First-principles data

| crystal | system | method | remark | result |
|---|---|---|---|---|
| the reaction CNH* → NH* + C* on Ru(10-11) | - | r²SCAN+rVV10//rev-vdW-DF2 | not checked against measurements | reaction energy for separately adsorbed reactants and products -1.33 eV |
| scission of chemisorbed SiH into H and Si adatoms on Si-terminated Mo3Si(110) | - | RPBE//rev-vdW-DF2 | not checked against measurements | reaction energy for separately adsorbed reactants and products 0.16 eV |
| the reaction SiH* → H* + Si* on Mo(321) | - | RPBE//rev-vdW-DF2 | not checked against measurements | reaction energy for separately adsorbed reactants and products -0.71 eV |
| amorphous SiO2 with 4.1 OH per nm² | reaction O-[C5H15N2Si]* + MoCl5 → O-MoCl4* + [C5H15N2Si]Cl at a full inhibitor layer of tris(dimethylamino)(methyl)silane (bound by SiMe(NMe2)3 + H* → SiC5H15N2* + C2H7N; 1.4 per nm²), 1.45 nm² cell | HSE06-D3(BJ)//r²SCAN+rVV10 | not checked against measurements; one patch of a glass that a learned potential made; the slab has a lower form | reaction energy from the separated reactants to the adsorbed products 0.01 eV; net reaction energy with reactants and products at infinite separation 0.20 eV |